{"compound": "adlayer of HfCp on Hf/N-terminated HfN(100)", "system": "1.03 nm² cell", "method": "RPBE//rev-vdW-DF2", "remark": "not checked against measurements", "E_f per adsorbate at 1.0 nm⁻² (average, referenced to Hf(s), CH₄(g) and H₂(g)) [eV]": 6.31, "E_f per adsorbate at 3.9 nm⁻² (average, referenced to Hf(s), CH₄(g) and H₂(g)) [eV]": 5.88}
{"compound": "a-In–Ga–Zn–O with cation ratio In:Ga:Zn = 1:1:2", "system": "O atom (neighbours Zn at 1.95 Å (which has 4 O), Zn at 1.99 Å (5 O), Zn at 2.06 Å (5 O), In at 2.16 Å (6 O)), defect-free, quenched sample 6", "method": "HSE06 ΔSCF on r2SCAN geometries", "remark": "not checked against measurements; a learned potential made the glass", "O 1s core-level binding energy shift relative to the O average in the defect-free film [eV]": -0.46}
{"compound": "iridium adatom on the (311) face of fcc iridium", "system": "in a larger cell of 165 sites, ideal cut", "method": "RPBE", "remark": "the same calculation in r2SCAN missed its lab check", "migration barrier along [01̄1] [eV]": 0.95, "Em (⊥ [01̄1]) [eV]": 1.50}
{"compound": "splitting of a free TiClI molecule into neutral TiI and Cl fragments", "method": "CCSD(T)//ωB97X-D3(BJ)", "remark": "not checked against measurements", "bond dissociation energy at 0 K [eV]": 5.16}
{"compound": "α-quartz SiO₂", "space_group": "P3₂21, No. 154", "system": "native oxygen interstitial (Oᵢ), net spin 1 μB at charge -1 and 0 μB at charge -2, in a metastable form at charge -1", "method": "r2SCAN + one-dimensional multiphonon theory with HSE06 coupling", "remark": "from an extrapolated curve; other routes probably dominate; such values missed their lab check badly, and real capture can be far faster", "hole-capture cross section of the -2 charge state at 300 K, direct multiphonon process [cm²]": 2e-20}
{"compound": "polar orthorhombic ZrO₂(001) thin film (space group Pca2_1) with silicon-terminated NiSi₂(001) top and bottom electrodes shorted together", "system": "8 cation planes thick, fluorite-type NiSi2 strained to fit the film, abrupt single-domain model, polarization counted from cubic fluorite, planes counted from the interface that the polarization points away from", "method": "r2SCAN+rVV10", "remark": "not checked against measurements; the electrode is strained by up to 5.8%; an electrode reconstructed", "layer-projected DOS at the Fermi energy, cation layer 7 [per eV per cation]": 0.0082, "layer-projected DOS at the Fermi energy, cation layer 8 [per eV per cation]": 0.11}
{"compound": "gas-phase dissociation ZnCl2(py) → ZnCl(py) + Cl", "system": "py: pyridine", "method": "B2GP-PLYP-D3(BJ)//ωB97X-D3(BJ)", "remark": "not checked against measurements", "bond dissociation energy at 0 K [eV]": 4.71}
{"compound": "atomic F adsorbed on hydroxylated tetragonal SrTiO3(001), SrO-ended, with 3.3 OH that bridge two Sr and 3.3 lattice OH per nm²", "system": "coverage 0.83 per nm²", "method": "r2SCAN+rVV10", "remark": "not checked against measurements; the real surface's reconstruction is left out; the surface is metastable, as it has a lower form; a bond of the surface opens", "adsorption energy (negative if bound) [eV]": -3.05, "Ead referenced to 0.5 F₂ [eV]": -2.19}
{"compound": "reaction Ti(CH3)* + H* → Ti* + CH4* on Si-terminated C49-TiSi2(021) (axes a < c < b)", "method": "RPBE//rev-vdW-DF2", "remark": "the saddle is only one stage's, and another may be higher; DFT didn't follow the whole path", "Ea relative to separately adsorbed reactants [eV]": 0.77}
{"compound": "InGaZnO₄ (amorphous)", "system": "O atom (bonded to 2 In and 1 Ga; 3.60 Å from the defect) at interstitial H (charge +1; as a hydroxyl; nearest metals Zn at 2.3 Å, Ga at 2.4 Å, Zn at 2.8 Å, In at 3.0 Å and Ga at 3.1 Å)", "method": "r2SCAN meta-GGA", "remark": "not checked against measurements; a learned potential made the glass; the structure isn't a minimum in HSE06; includes a lasting rearrangement of the glass; without the cell's charged background, about 0.2 eV higher per unit of positive charge; with the core hole its sign may differ", "initial-state contribution to the O 1s binding energy shift from the average over O atoms in the defect-free film [eV]": -0.04, "initial-state O 1s core-level binding energy shift relative to the same atom in the defect-free structure [eV]": 0.12}
{"compound": "clean RuAl(110)", "system": "O atom (bonded to Ru, and to Al and 2 Ru of the surface; one of 4 alike) of intact adsorbed RuO4, coverage 1.00 per nm²", "method": "r2SCAN ΔSCF on r2SCAN+rVV10 geometries", "remark": "its lab check passed, but had no case like this; partly dissociated, with a bond stretched by over 18%; at best metastable, as a reacted form is lower", "O 1s binding energy (referenced to the Fermi level, calibrated to one measured line) [eV]": 530.11}
{"compound": "gaseous ZnH(NiPr2)", "system": "name: (diisopropylamido)hydridozinc", "method": "PBE0-D3(BJ)//ωB97X-D3(BJ)", "remark": "not checked against measurements; the ion is at best metastable", "adiabatic EA [eV]": -0.30, "negative-ion vertical detachment energy [eV]": 0.72}
{"compound": "the gas-phase reaction YCp2(NCO) → YCp2 + NCO", "method": "a collision-limit estimate on ωB97M-V//PBE0-D3(BJ)", "remark": "not checked against measurements", "log10 of the upper limit to the high-pressure-limit rate constant (s⁻¹) at 200 °C": -41.1, "log10 of the upper limit to the high-pressure-limit rate constant (s⁻¹) at 300 °C": -30.7, "log10 of the upper limit to the high-pressure-limit rate constant (s⁻¹) at 400 °C": -23.4}
{"compound": "rocksalt-structured Al₀.₆₇Sc₀.₃₃N with substitutional La at a cation fraction of 4.17%", "system": "stress-free, one quasi-random Al30Sc16La2N48 cell", "method": "HSE06 on r2SCAN+rVV10 geometries", "remark": "not checked against measurements", "valence band offset relative to the wurtzite phase (anion-aligned) [eV]": 1.00, "conduction-band offset relative to the wurtzite phase, aligned at the anions [eV]": -0.90}
{"compound": "clean (001) surface of germanium with 2×1 periodicity", "system": "neutral Sn atom on Ge's site, 1.28 nm² cell", "method": "RPBE//r2SCAN+rVV10", "remark": "r2SCAN+rVV10 missed its lab check; includes a rearrangement of the surface", "energy change on moving the atom from the ninth to the third layer, beneath a dimer row [eV]": -0.15}
{"compound": "tetragonal TiPbO₃", "space_group": "P4mm, No. 99", "system": "tantalum interstitial (Taᵢ)", "method": "r2SCAN with HSE06 band edges", "remark": "a lower state may be missing; spin-orbit coupling matters here, and is left out; less sure for a partly filled d or f shell; the host's gap is unsure; the guest may have taken a host atom's site", "(4+/2+) transition level above the valence band [eV]": 2.48, "(4+/2+) transition level below the conduction band [eV]": 0.57}